[the learned potential PET-MAD, at its own relaxed structure and not DFT's] ScAsTe (P4/nmm): volume after relaxation with a machine learning potential = 22.08 Å3/atom, formation energy ΔE_f with structures relaxed and evaluated by a machine-learned interatomic potential = -1.106 eV per atom, ML-potential decomposition energy (negative if stable, all structures relaxed with the same potential) = 61 meV/atom
[r2SCAN+rVV10] YSc2Se3Cl3 (Pmmn): VB1–VB2 splitting at the VBM = 0.44 eV, smallest splitting between the lowest and next conduction bands near the conduction band minimum = 0.00 eV, minimum splitting between the top two valence bands near the VBM = 0.22 eV, energy separation between the CBM and the opposite-spin conduction band edge = 0.00 eV, absolute VBM offset between spin channels = 0.00 eV, mean in-plane effective mass of holes m_h* = 0.43 mₑ
[r2SCAN+rVV10] KHSe (R3m): D_calc = 2.65 g cm⁻³, decomposition energy ΔE_d (compound minus competing phases) = -71 meV/atom, cohesive energy per atom = 2.81 eV per atom
[r2SCAN+rVV10] LiBaP (P213): electron DOS mass = 2.93 mₑ, lightest principal electron mass = 0.88 mₑ, m*_e along the heaviest axis = 0.88 mₑ, CB to CB+1 separation ΔE at the CBM k-point = 0.20 eV, DOS effective mass m_d* for holes = 4.17 mₑ, effective hole mass m_h* along the direction of smallest mass = 1.23 mₑ
[HSE06] Na7(HPO4)2(PO4) (Pmn21): calculated band gap = 5.64 eV
[PBEsol with spin-orbit coupling] rock-salt LaP (Fm-3m), temperature: 300, doping: 20: transport effective mass of electrons for n = 10²⁰ cm⁻³ at room temperature = 0.20 mₑ, hole conductivity effective mass m*_c (p = 10²⁰ cm⁻³, T = 300 K) = 0.48 mₑ
[r2SCAN+rVV10] RbMnAs (P4/nmm): electron DOS mass = 0.28 mₑ, lightest principal electron mass = 0.29 mₑ, m*_e along the heaviest axis = 0.36 mₑ, CB to CB+1 separation ΔE at the CBM k-point = 0.25 eV, DOS effective mass m_d* for holes = 2.78 mₑ, effective hole mass m_h* along the direction of smallest mass = 0.55 mₑ
[r2SCAN, of the electrons alone] AsPS3 (P1): birefringence Δn = 0.673, refractive index = 2.473
[r2SCAN+rVV10] NaBaGe3Te (Cmcm): D_calc = 4.80 g cm⁻³, cohesive energy per atom = 3.60 eV per atom, N(E_F) = 0.152 per eV per atom
[a calculation of effective masses (r2SCAN on HSE06's structure, without spin-orbit coupling)] Ba2MgTeO6 (Fm-3m): absolute VBM offset between spin channels = 0.00 eV
[r2SCAN] NaBiTeS (R3m): formation energy from the elements = -0.75 eV per atom
[r2SCAN] MgS2 (Pnnm): calculated direct gap E_g^dir = 2.31 eV
[r2SCAN+rVV10] Dy3CuSiSe7 (P63): D_calc = 6.95 g cm⁻³, decomposition energy ΔE_d (compound minus competing phases) = -28 meV/atom [measured: density = 6.689 g/cm³ (hexagonal, calculated from X-ray cell)]
[r2SCAN+D4] ZrTe3 (P21/m): magnetization M = 0.00 μB per atom
[AMSET (r2SCAN's bands fitted to HSE06's, with spin-orbit coupling)] gamma-Ca2GeO4: AMSET-predicted Seebeck coefficient α at room temperature for 10¹⁹ cm⁻³ electron doping = -171 μV K⁻¹, electrical conductivity at an electron concentration of 10¹⁹ cm⁻³ and 300 K (AMSET) = 90 S/cm, polar optical phonon scattering rate of electrons in the pure crystal at room temperature = 58.6 per ps, ratio of POP to total scattering rate for electrons in the pristine crystal at room temperature = 100 %
[PBEsol] Y2Al (Pnma), wavelength: 633, thickness: 10: CIELAB chroma = 3, α_sol (flat surface) = 43 %, visible light transmittance of a film 10 nm thick = 26 %, photon-energy span of the hyperbolic band = 0.00 eV, polarization contrast in reflectance at 633 nm = 5 points, spectrally averaged (400–700 nm) volume-normalised absorption of a small nanosphere in water = 16.6 μm² per μm³
[anisotropic Eliashberg theory in PBEsol] ScIr3B (Pm-3m): anisotropic Eliashberg T_c = 0.0 K
[r2SCAN+rVV10] ZnCl2 (R3): magnetization M = 0.00 μB per atom
[r2SCAN] Y4Pt3 (I-43d): formation energy from the elements = -1.16 eV per atom
[r2SCAN] Ti5AlSb2 (I4/mcm): formation energy from the elements = -0.57 eV per atom
[r2SCAN+U] HgNiF6 (R-3): magnetization M = 0.00 μB per atom
[r2SCAN] 1T-TaSe2 (P-3m1): photon-energy span of the hyperbolic band = 0.50 eV, CIELAB chroma = 27, CIELAB lightness = 66, CIE a* = 9, b* value = 26, minimum principal-axis plasma energy ħω_p,min = 1.82 eV
[r2SCAN] NaCl-type YTe: formation energy from the elements = -1.52 eV per atom
[r2SCAN] ScTeCl (C2/m): electronic part of the relative permittivity (ε_el) = 6.84
[r2SCAN+D3] SbF3 (Pnma): magnetization M = 0.00 μB per atom
[r2SCAN+rVV10] ordered AgAlTe1.5S0.5 (C2): atomic volume = 27.6 Å3/atom
[r2SCAN] ordered InTe0.5S0.5 (R-3m): atomic volume = 26.2 Å3/atom
[r2SCAN+rVV10] ordered RbHg0.5Zn0.5P (Imm2): magnetization M = 0.00 μB per atom
[PBE, from the optical spectrum] Li7TlSe2 (I4/mmm), wavelength: 633, thickness: 10: Drude plasma frequency = 3.26 eV
[BEEF-vdW] BaPdH3 (Pm-3m): magnetization M = 0.00 μB per atom
[strained cells' levels (r2SCAN, without spin-orbit coupling)] Cu3TaPdTe4 (P-43m), temperature: 300, bands: hse06, carriers: holes, doping: 19: DP constant for holes = 1.6 eV
[r2SCAN] Nb6Cu4Ga3 (P212121): formation energy from the elements = -0.25 eV per atom